Compound, Symmetry, Theory, Result
NpB₁₂, Fm3̄m, PBEsol, 300 K current-weighted mean free path of conduction electrons 17 nm; spin polarisation of the current towards the majority spin -54 %
Fe₇Co, Immm, PBEsol, 300 K current-weighted mean free path of conduction electrons 12 nm; spin polarisation of the current towards the majority spin 37 %
cubic Laves phase YCo₂, Fd3̄m, PBEsol, 300 K current-weighted mean free path of conduction electrons 5.4 nm; spin polarisation of the current towards the majority spin 61 %
TiFePt₂, I4/mmm, PBEsol, 300 K current-weighted mean free path of conduction electrons 11 nm; spin polarisation of the current towards the majority spin 19 %
Ta₃MnRu₄, Pmmm, PBEsol, 300 K current-weighted mean free path of conduction electrons 5.0 nm; magnitude of the current spin polarization 0.0 %
MnFe7, Im-3m, PBEsol, 300 K current-weighted mean free path of conduction electrons 6.8 nm; spin polarisation of the current towards the majority spin -41 %
LaCo2As2, I4/mmm, PBEsol, 300 K current-weighted mean free path of conduction electrons 5.7 nm; spin polarisation of the current towards the majority spin 41 %
NiCu, P4/nmm, PBEsol, 300 K current-weighted mean free path of conduction electrons 45 nm; spin polarisation of the current towards the majority spin 88 %
orthorhombic MnFeP, -, PBEsol, 300 K current-weighted mean free path of conduction electrons 2.7 nm; spin polarisation of the current towards the majority spin 47 %
MnZn₂, I4₁/amd, PBEsol, 300 K current-weighted mean free path of conduction electrons 8.2 nm; magnitude of the current spin polarization 0.0 %
EuPb₃, Pm3̄m, PBEsol, 300 K current-weighted mean free path of conduction electrons 15 nm; magnitude of the current spin polarization 0.0 %
Fe₅Ir, Cmmm, PBEsol, 300 K current-weighted mean free path of conduction electrons 7.4 nm; spin polarisation of the current towards the majority spin 20 %
Mn3Al5, I4/mmm, PBEsol, 300 K current-weighted mean free path of conduction electrons 13 nm; spin polarisation of the current towards the majority spin 20 %
MnSn, P6/mmm, PBEsol, 300 K current-weighted mean free path of conduction electrons 3.5 nm; magnitude of the current spin polarization 0.0 %
tetragonal Fe2B, I4/mcm, PBEsol, 300 K current-weighted mean free path of conduction electrons 6.5 nm; spin polarisation of the current towards the majority spin 48 %
ε-Co, P4₁32, PBEsol, 300 K current-weighted mean free path of conduction electrons 41 nm; spin polarisation of the current towards the majority spin 98 %
L12 Fe₃Ga, Pm3̄m, PBEsol, 300 K current-weighted mean free path of conduction electrons 11 nm; spin polarisation of the current towards the majority spin 40 %
GdPt₂, Fd3̄m, PBEsol, 300 K current-weighted mean free path of conduction electrons 6.9 nm; spin polarisation of the current towards the majority spin 4 %